Simulation summary

(2×1)-reconstructed Si(100) carrying one F on every dimer atom, etch step (*Si)SiF3 + *Ge-F → *Si + *Ge + SiF4(g) (SiF4 leaving, with a neighbour's F; once the site has reacted with 2 F2; Ge in place of one of the site's Si neighbours), cell area 1.18 nm² by transition-state theory on r2SCAN+rVV10 (remark: this method missed its lab check on barriers) -> log10 of the rate constant of the barrier-crossing step at 25 °C, with k in s⁻¹ 0.2, log10 of the rate constant of the barrier-crossing step at 250 °C, with k in s⁻¹ 5.8, log10 of the rate constant of the barrier-crossing step at 600 °C, with k in s⁻¹ 8.8